AlMe3 adsorbed on bare Ge(100), with buckled dimers (p(2×2)), undissociated, 0.78 molecules/nm² | r²SCAN+rVV10 (remark: at best metastable, as a reacted form is lower in r2SCAN+rVV10) | closest bonding distance of adsorbate Al to surface Ge: 2.69 Å | closest bonding distance of adsorbate C to surface Ge: 2.12 Å | largest Al-C bond length change upon adsorption: 0.335 Å